Q: What does PBE0-D3(BJ)//ωB97X-D3(BJ) give for gaseous MoOF2 (remark: the singlet is spin-contaminated, so the true gap may be twice this)?
A: The singlet energy relative to the triplet is 28.3 kJ/mol.

Q: What does r²SCAN-D4//PBE0-D3(BJ) give for gaseous PdCp2 (remark: a ground state's spin is unsure)?
A: The singlet–triplet energy difference E(S) − E(T) is 8.4 kJ/mol.

Task: estimate the PW6B95-D3(BJ)//ωB97X-D3(BJ) result for gaseous Mo(NH2NH)Cl3 (remark: the singlet is spin-contaminated, so the true gap may be twice this).
Answer: singlet energy relative to the triplet 30.9 kJ/mol

Q: What does PBE0-D3(BJ)//ωB97X-D3(BJ) give for gaseous RhCl(PF3) (remark: the singlet is spin-contaminated, so the true gap may be twice this)?
A: The singlet energy relative to the triplet is 24.2 kJ/mol.